First-principles data

HfBr4 on unpassivated TiN(100), coverage 0.86 per nm², intact by vdW-DF2 => shortest Hf_ads–N_surf bond distance 2.05 Å
Hf(cyclo[CCHCHCHCH]) adsorbed on Hf/N-terminated HfN(100) by rev-vdW-DF2 (remark: the program warned about an electronic state) => smallest bond length between Hf of the adsorbate and N of the surface 2.11 Å, shortest Hf_ads–Hf_surf distance 3.11 Å, smallest bond length between C of the adsorbate and Hf of the surface 2.28 Å, largest Hf-C bond length inside the adsorbate 2.60 Å, longest C–C bond in the adsorbed species 1.45 Å